formula & symmetry & method & volume [Å³ per atom] \\
\hline
Ba₂Ge₂NiP₅ & P1 & r2SCAN & 23.5 \\
Ni2GeTe5 & R-3m & r2SCAN+rVV10 & 23.8 \\